Computed values

Compound, Symmetry, Case, Theory, Lowest optical phonon frequency at Γ (imaginary shown as negative) [1/cm]
W3RuCN3, P3m1, -, SevenNet-l3i5 (machine-learned potential), -34.89
ordered In0.2Ga0.8N, Imm2, -, SevenNet-l3i5 (machine-learned potential), 95.63
Cr3Si, Pm-3n, -, r²SCAN, 221.6
bronze-phase TiO2, -, under 2 GPa, GFN1-xTB (tight binding), 108.0